rev-vdW-DF2 predicts that surface-bound CH$_3$CCHC(CH$_3$)O on silicon-terminated CoSi$_2$(111) (remark: this method missed its lab check) has an E$_{form}$ (ref. CH$_4$(g), H$_2$O(g), H$_2$(g)) of 4.35 eV.